β-Si3N4(0001) with 6.0 NH2 and 6.0 NH per nm², reaction Si-N-H* + TaCl5 → Si-N-TaCl4* + HCl (next cycle's ligand exchange; following N-H* + SiCl4 → N-SiCl3* + HCl and then N-SiCl3* + NH3 → N-SiCl2(NH2)* + HCl and then N-SiCl2(NH2)* + NH3 → N-SiCl(NH2)2* + HCl and then N-SiCl(NH2)2* + NH3 → N-Si(NH2)3* + HCl; the grafted Si is bonded to one NH of the surface), 1.50 nm² cell; r2SCAN+rVV10; final-state Ta–N bond length (new bond): 1.98 Å